Simulation summary

Q: What does DFT (r2SCAN) give for ScMgRh2 [Fm-3m, #225]?
A: The resistivity at 300 K of a square wire 8 nm wide in r2SCAN is 12.1 μΩ cm.

Task: estimate the DFT (r2SCAN) result for CaZn [Pm-3m, #221].
Answer: resistivity at 300 K of a square wire 8 nm wide in r2SCAN 21.1 μΩ cm

Q: What does DFT (r2SCAN) give for LiMgInSn [P4mm]?
A: The resistivity at 300 K of a square wire 8 nm wide in r2SCAN is 11.3 μΩ cm.

Q: What does DFT (r2SCAN) give for PdPtBi2 [P-3m1, #164]?
A: The resistivity at 300 K of a square wire 8 nm wide in r2SCAN is 23.4 μΩ cm.

Task: estimate the DFT (r2SCAN) result for NaTaWB6 [R3m, #160].
Answer: resistivity at 300 K of a square wire 8 nm wide in r2SCAN 47.9 μΩ cm

Task: estimate the DFT (r2SCAN) result for LaRuGe [P4/nmm, #129].
Answer: resistivity at 300 K of a square wire 8 nm wide in r2SCAN 66.7 μΩ cm

Q: What does DFT (r2SCAN) give for Nb2TcOs [Fm-3m]?
A: The resistivity at 300 K of a square wire 8 nm wide in r2SCAN is 40.0 μΩ cm.

Task: estimate the DFT (r2SCAN) result for ordered Ga0.75Al0.25 [Cm, #8].
Answer: resistivity at 300 K of a square wire 8 nm wide in r2SCAN 20.8 μΩ cm

Task: estimate the DFT (r2SCAN) result for Sr4AlGe3 [Pmm2].
Answer: resistivity at 300 K of a square wire 8 nm wide in r2SCAN 44.4 μΩ cm

Task: estimate the DFT (r2SCAN) result for Pd3HgTlPb [P-6m2].
Answer: resistivity at 300 K of a square wire 8 nm wide in r2SCAN 14.1 μΩ cm

Task: estimate the DFT (r2SCAN) result for B27 YCu.
Answer: resistivity at 300 K of a square wire 8 nm wide in r2SCAN 58.2 μΩ cm

Task: estimate the DFT (r2SCAN) result for Th2CH3 [P-3m1, #164].
Answer: resistivity at 300 K of a square wire 8 nm wide in r2SCAN 62.1 μΩ cm

Task: estimate the DFT (r2SCAN) result for YbCu2Si2 [I4/mmm, #139].
Answer: resistivity at 300 K of a square wire 8 nm wide in r2SCAN 18.0 μΩ cm

Q: What does DFT (r2SCAN) give for ZrNiPt2 [I4/mmm, #139]?
A: The resistivity at 300 K of a square wire 8 nm wide in r2SCAN is 30.8 μΩ cm.

Task: estimate the DFT (r2SCAN) result for AcTcSi [P4/nmm, #129].
Answer: resistivity at 300 K of a square wire 8 nm wide in r2SCAN 94.8 μΩ cm

Task: estimate the DFT (r2SCAN) result for RbIr2P2 [I4/mmm, #139].
Answer: resistivity at 300 K of a square wire 8 nm wide in r2SCAN 36.0 μΩ cm

Task: estimate the DFT (r2SCAN) result for RbIr4Si3 [P4/mmm, #123].
Answer: resistivity at 300 K of a square wire 8 nm wide in r2SCAN 26.0 μΩ cm

Task: estimate the DFT (r2SCAN) result for AcPt2Be2C [I4/mmm].
Answer: resistivity at 300 K of a square wire 8 nm wide in r2SCAN 19.7 μΩ cm

Task: estimate the DFT (r2SCAN) result for LaGaAl [P-6m2, #187].
Answer: resistivity at 300 K of a square wire 8 nm wide in r2SCAN 53.2 μΩ cm and thermal conductivity of the electrons at 300 K 17 W/(m K)

Task: estimate the DFT (r2SCAN) result for antiperovskite La3AlN [Pm-3m, #221].
Answer: resistivity at 300 K of a square wire 8 nm wide in r2SCAN 59.1 μΩ cm

Q: What does DFT (r2SCAN) give for YCuGa3 [I4mm]?
A: The resistivity at 300 K of a square wire 8 nm wide in r2SCAN is 37.6 μΩ cm.

Q: What does DFT (r2SCAN) give for NiSi2 [Fm-3m, #225]?
A: The resistivity at 300 K of a square wire 8 nm wide in r2SCAN is 23.1 μΩ cm.

Q: What does DFT (r2SCAN) give for PdRhO2 [R-3m, #166]?
A: The resistivity at 300 K of a square wire 8 nm wide in r2SCAN is 15.6 μΩ cm.

Q: What does DFT (r2SCAN) give for Mg2Ti2AlB10 [P6/mmm, #191]?
A: The resistivity at 300 K of a square wire 8 nm wide in r2SCAN is 16.1 μΩ cm.

Q: What does DFT (r2SCAN) give for Ti2GeSi3 [C2]?
A: The resistivity at 300 K of a square wire 8 nm wide in r2SCAN is 23.7 μΩ cm.

Q: What does DFT (r2SCAN) give for TaN [P-62m]?
A: The resistivity at 300 K of a square wire 8 nm wide in r2SCAN is 30.8 μΩ cm.

Task: estimate the DFT (r2SCAN) result for ThRhSn [P-62m].
Answer: resistivity at 300 K of a square wire 8 nm wide in r2SCAN 45.7 μΩ cm

Q: What does DFT (r2SCAN) give for ZrBeC [P-6m2, #187]?
A: The resistivity at 300 K of a square wire 8 nm wide in r2SCAN is 46.0 μΩ cm.

Q: What does DFT (r2SCAN) give for LaRu2SiP [I4mm, #107]?
A: The resistivity at 300 K of a square wire 8 nm wide in r2SCAN is 23.7 μΩ cm.

Q: What does DFT (r2SCAN) give for TiPd3 [I4/mmm]?
A: The resistivity at 300 K of a square wire 8 nm wide in r2SCAN is 28.7 μΩ cm.

Q: What does DFT (r2SCAN) give for ordered Zr0.5Ti0.5N [R-3m, #166]?
A: The resistivity at 300 K of a square wire 8 nm wide in r2SCAN is 28.2 μΩ cm.

Q: What does DFT (r2SCAN) give for Ca3Mg3Pd2Pt [P-62m]?
A: The resistivity at 300 K of a square wire 8 nm wide in r2SCAN is 23.4 μΩ cm.